BiB4O6(OH)3 [P-1] by r2SCAN+rVV10 => bulk modulus 44 GPa